{"formula": "Ba6Mn5V2O3(PO4)(P2O7)5", "sg": "P1", "xc": "r²SCAN+U", "bulk modulus [GPa]": 54}
{"formula": "Mg3BN3", "sg": "P4/mmm", "xc": "r2SCAN", "shear modulus [GPa]": 60, "Young's modulus [GPa]": 154}